When a two-dimensional (2D) nanosheet of monoclinic CoPtSe4 in P2/m, no. 10 (2-layer-thick film) is calculated with optPBE-vdW, the work function is 5.7 eV.